Calculated properties

Task: estimate the DFT (LDA) result for CsK2AsO4 in I-42m, #121.
Answer: me* 0.43 m_0